PBE+D3(BJ) gives trigonal ordered InSe0.75S0.25 (space group P3m1) (-0.75% biaxial strain in the (0001) plane) a mean electron mass of 0.10 electron masses.
GGA-PBEsol gives Sn3Zr2TiO9 (space group Amm2) (remark: doubtful) a mean electron mass of 0.37 electron masses.
GGA-PBEsol gives monoclinic K2Sn2Se5 (potassium tin selenide) (space group C2/c) a mean electron mass of 0.22 electron masses.
GGA-PBE predicts that monoclinic ordered Ta0.5Nb0.5PO5 (space group Pm) has a mean electron mass of 2.63 electron masses.
GGA-PBE gives Cs2TaNbO6 (space group Pmm2) (remark: doubtful) a mean electron mass of 0.53 electron masses.
WC gives trigonal BaK2S2 (barium potassium sulfide) (space group P-3m1) (+0.5% uniaxial strain along [11-20]) a mean electron mass of 0.32 electron masses.
r²SCAN gives In3AlN4 (space group Cm) (-0.75% biaxial strain in the (001) plane) a mean electron mass of 0.11 electron masses.
r²SCAN gives monoclinic ordered Hg0.5Zn0.5S (space group P2) a mean electron mass of 0.14 electron masses.
SCAN predicts that monoclinic ZrPtS4 (zirconium platinum sulfide) (space group C2/m) has a mean electron mass of 0.41 electron masses.
GFN1-xTB (tight binding) gives trigonal ordered W0.5Mo0.5SSe (space group P3m1) (-1% uniaxial strain along [11-20]) (remark: doubtful) a mean electron mass of 1.00 electron masses.
GGA-PBEsol gives monoclinic GeSi2O6 (space group C2) (-1.6% uniaxial strain along [001]) a mean electron mass of 0.52 electron masses.
PBE+D3 predicts that 8H-SiC (+1.6% biaxial strain in the (0001) plane) has a mean electron mass of 0.38 electron masses. In experiments on unstrained SiC (α, wurtzite, P63mc), the electron mass is 0.6 m_e.
GGA-PBEsol predicts that MgZnO2 (space group Cm) has a mean electron mass of 0.26 electron masses.
GGA-PBEsol gives cubic Li2TlBiCl6 (lithium thallium bismuth chloride) (space group Fm-3m) a mean electron mass of 1.06 electron masses.
GGA-PBEsol gives rhombohedral perovskite CsGeI3 (-0.5% biaxial strain in the (11-20) plane) a mean electron mass of 0.21 electron masses.
PBE+D4 predicts that InCu7O4 (space group C2/m) has a mean electron mass of 0.21 electron masses.
GGA-PBEsol predicts that monoclinic Hg2WO4 (mercury tungsten oxide) (space group C2/c) has a mean electron mass of 0.54 electron masses.
LAK gives monoclinic InGa3Al2N6 (indium gallium aluminum nitride) (space group Pm) a mean electron mass of 0.23 electron masses.
LDA predicts that monoclinic Sc2In3GaN6 (scandium indium gallium nitride) (space group Cm) (+2.4% biaxial strain in the (001) plane, other dimensions held) has a mean electron mass of 0.16 electron masses.
GGA-PBE predicts that orthorhombic KBiHf2O6 (potassium bismuth hafnium oxide) (space group Pmm2) (remark: doubtful) has a mean electron mass of 1.29 electron masses.
MS2 predicts that trigonal ordered W0.5Mo0.5SeTe (space group P3m1) (+2% biaxial strain in the (0001) plane) has a mean electron mass of 0.83 electron masses.
PBE+D3 predicts that trigonal CsAu3O2 (cesium gold oxide) (space group P-3m1) (remark: doubtful) has a mean electron mass of 1.58 electron masses.
MS2 predicts that tetragonal Zr3Si5C8 (space group P-4) (+1% biaxial strain in the (100) plane) has a mean electron mass of 0.51 electron masses.
mBJ predicts that HfZr2GeO8 (space group Pmm2) has a mean electron mass of 0.49 electron masses.
PBE+D3(BJ) predicts that monoclinic CuAlI3Br (space group Cm) (at 1 GPa) has a mean electron mass of 0.57 electron masses.
RPBE predicts that a nanosheet of ZrNBr (-1% biaxial strain in its plane) has a mean electron mass of 0.57 electron masses.
vdW-DF-cx gives CaCl2-type CaBr2 (space group Pnnm) (-2.4% biaxial strain in the (100) plane) a mean electron mass of 0.82 electron masses.
GGA-PBEsol predicts that tetragonal Ba3Sn2TiO9 (barium tin titanium oxide) (space group P4/mmm) (+1.6% biaxial strain in the (100) plane) has a mean electron mass of 0.24 electron masses.
GGA-PBE gives Zn2GaAl3O8 (space group R-3m) a mean electron mass of 0.32 electron masses.
r²SCAN predicts that orthorhombic YScGaN3 (yttrium scandium gallium nitride) (space group Imm2) has a mean electron mass of 0.38 electron masses.
RPBE predicts that orthorhombic Na3AgS2 (sodium silver sulfide) (space group Ibam) (-0.5% biaxial strain in the (001) plane) has a mean electron mass of 0.38 electron masses.
GGA-PBE gives trigonal LaBiS3 (lanthanum bismuth sulfide) (space group P3m1) a mean electron mass of 0.56 electron masses.